When Sb_Si-Te_Si in diamond cubic Si (charge-state-specific ground-state geometry) is calculated with hybrid DFT (HSE06) (remark: a charge isn't stable at this strain), the transition level above the valence band top at +2% biaxial strain in the (001) plane in the most favourable orientation (+1/0) is 0.844 eV.